Computed values

Task: estimate the RPBE//rev-vdW-DF2 result for the reaction CH3CHC(O)CHC* → CH3CC(O)CHC* + H* on Ru(0001).
Answer: reaction barrier measured from the adsorbed reactant 0.79 eV

Task: estimate the r²SCAN+rVV10//rev-vdW-DF2 result for the reaction CH4* → CH3* + H* on Mo(321) (remark: the same calculation in rev-vdW-DF2 missed its lab check).
Answer: reaction barrier measured from the adsorbed reactant 0.49 eV and ETS relative to the gas-phase reactant 0.16 eV